Mn2B2Si (space group #65), -2.4% biaxial strain in the (001) plane by LDA -> V/N 7.9 Å³ per atom